Calculations on the etch step (*N)2(*NH)SiF + HF(g) + NH3(g) → (*N)(*NH)SiF2 + *NH + NH3(g) (HF breaking the Si-N back bond (to *N), with NH3 as the proton's relay) on β-Si3N4(0001) with 6.0 F and 6.0 NH per nm² (1.50 nm² cell) with transition-state theory on r2SCAN+rVV10 (remark: this method missed its lab check on barriers) yield a log10 of the rate constant of crossing the barrier in s⁻¹ (from the adsorbed state, 25 °C) of -8.8, a log10 of the rate constant of crossing the barrier in s⁻¹ (from the adsorbed state, 250 °C) of 0.1 and a log10 of the rate constant of crossing the barrier in s⁻¹ (from the adsorbed state, 600 °C) of 4.8.
With DFT (r2SCAN), we obtain for HfC (space group Fm-3m) ([111] tensile deformation with full transverse and shear relaxation) (remark: past the first instability in r2SCAN) a true tensile stress (at 17.5% tensile strain) of 66.7 GPa, a true tensile stress (at 20% tensile strain) of 72.2 GPa, a true tensile stress (at 22.5% tensile strain) of 76.9 GPa, a true tensile stress (at 25% tensile strain) of 80.6 GPa, a true tensile stress (at 27.5% tensile strain) of 83.5 GPa and a true tensile stress (at 30% tensile strain) of 85.5 GPa.
Calculations on Ir on Ta's site in TaC (space group Fm-3m) (rich limits set by the pure elements or spontaneous vacancies, ignoring other compounds) with RPBE on r2SCAN geometries (remark: not checked against measurements) yield a solution energy (Ta-rich, Ir from bulk Ir) of 3.35 eV and a solution energy (C-rich, Ir from bulk Ir) of 2.94 eV.
With transition-state theory with Eckart tunneling on ωB97M-V//ωB97X-D3(BJ), we obtain for the gas-phase protolysis WH2Br3 + H2 → WH3Br2 + HBr (remark: this method missed its lab check on rates; strong spin-orbit coupling is left out) a log10 of the rate constant in cm³ molecule⁻¹ s⁻¹ (100 °C, high-pressure limit) of -26.7, a log10 of the rate constant in cm³ molecule⁻¹ s⁻¹ (200 °C, high-pressure limit) of -23.6, a log10 of the rate constant in cm³ molecule⁻¹ s⁻¹ (300 °C, high-pressure limit) of -21.6 and a log10 of the rate constant in cm³ molecule⁻¹ s⁻¹ (400 °C, high-pressure limit) of -20.1.
With HSE06 on r2SCAN geometries, we obtain for an O atom (bonded to 2 In and 1 Zn at 2.03 to 2.13 Å) in a-In-Zn-O (cation ratio In:Zn = 2:1) (defect-free quenched configuration #8) (remark: such values missed their lab check; a learned potential made the glass) a quadrupole coupling C_Q of ¹⁷O of -4.83 MHz.
With LAK on r2SCAN geometries, we obtain for an O atom (of a hydroxyl; neighbours Zn at 1.94 Å (which has 4 O), Zn at 2.08 Å (4 O); H at 0.971 Å; 0.97 Å from the defect) at an O vacancy holding two H (charge +2; as one H on metal and a hydroxyl; the missing O was bonded to 4 In; nearest metals In at 2.2 Å, In at 2.2 Å, In at 2.5 Å, Zn at 3.0 Å and In at 3.1 Å) in amorphous In-Ga-Zn oxide (In:Ga:Zn = 2:1:3) (remark: such values missed their lab check; a learned potential made the glass; includes a lasting rearrangement of the glass) a quadrupole coupling C_Q of ¹⁷O of -6.78 MHz and a field-gradient asymmetry η of 0.22.
Calculations on the surface reaction CH₂CC* → CHCC* + H* on aluminum-terminated D023-ZrAl₃(110) with harmonic transition-state theory on r2SCAN+rVV10//rev-vdW-DF2 (remark: the same calculation in rev-vdW-DF2 missed its lab check on barriers) yield a log10 of the forward rate constant in s⁻¹ (200 °C) of 0.8, a log10 of the forward rate constant in s⁻¹ (300 °C) of 3.0 and a log10 of the forward rate constant in s⁻¹ (400 °C) of 4.5.
Calculations on the etch step *Ga + *NH2 + HCl(g) + H2O(g) → *Ga-Cl + H2O(g) + NH3(g) (HCl turning NH2 into NH3, with H2O as the proton's relay) on GaN (0001) face bearing NH₃ on one in four first-layer Ga atoms and NH₂ on all the others (surface area of 1.05 nm² per cell) with r2SCAN+rVV10 (remark: the polar slab has an unscreened field) yield a length of the new Ga-Cl bond in the product of 2.31 Å.
Calculations on the mean spectrum of 8 random O atoms in a-Ga-Zn-O (cation ratio Ga:Zn = 1:2) (non-defective cell, melt-quench realization 2, spectrum broadened by 1 eV, photon energies calibrated using the experimental ZnO peak) with r2SCAN with a full core hole (remark: not checked against measurements; a learned potential made the glass) yield a peak cross-section of the O K-edge absorption (the only peak) of 1.13 Mb.
Calculations on an O atom (bonded to 1 In, 1 Ga and 2 Zn; 2.82 Å from the defect) (the higher in coupling of 2 such) at an O vacancy with one H 3.7 Å away (charge -1; as H on metal; the missing O was bonded to 1 In, 1 Ga and 2 Zn; the metals nearest to the vacant site are Ga at 1.2 Å, Ga at 1.7 Å, Ga at 2.8 Å, Zn at 3.0 Å and In at 3.3 Å) in a-InGaZnO₄ cooled at a rate of 3 × 10¹² K/s with HSE06 on r2SCAN geometries (remark: such values missed their lab check; a learned potential made the glass; it may ionize in a larger cell; metals trap two of the electrons, and in HSE06 such forms are almost never as stable as charge +1) yield a quadrupole coupling C_Q of ¹⁷O of 3.69 MHz.
Calculations on the Si-Cl complex formed by replacing two Mo atoms with one Si and one Cl in Mo (space group Im-3m) (108-site supercell, 3.15 Å apart on lattice sites 2.73 Å apart, no shared host neighbours) with DFT (r2SCAN) yield a change in the relaxation volume on pairing of 0.8 Å³, a largest displacement of a host atom of 0.08 Å, a Bader charge of Si of -0.56 e, a shortest Si-Mo distance of 2.69 Å, a displacement of Si off the lattice site of 0.07 Å and a Bader charge of Cl of -0.80 e.
Calculations on an In atom (bonded to 5 O at 2.06 to 2.21 Å) (the higher in coupling of 2 such) in a-In-Zn-O (cation ratio In:Zn = 5:1) (defect-free quenched configuration #5) with DFT (r2SCAN) (remark: such values missed their lab check, which had only other elements; a learned potential made the glass) yield a quadrupole coupling C_Q of ¹¹⁵In of 221 MHz and a field-gradient asymmetry η of 0.50.